DFT results

formula & functional & remark & alloy formation energy referenced to the Im-3m phases of iron and cobalt [meV per atom] \\
\hline
D03-ordered Fe3Co & WC & doubtful: it includes the strain energy of another functional's geometry & -43.89 \\